| crystal | space group | theory | TC (4f magnetic moments excluded) [K] | magnetic ordering temperature in the mean-field approximation with 4f moments omitted [K] | Weiss temperature neglecting the 4f magnetic moments [K] | bandwidth of spin-wave excitations [meV] |
|---|---|---|---|---|---|---|
| Ba₂NdIrO₆ | Fm3̄m | r²SCAN | 280 | 355 | 355 | 126 |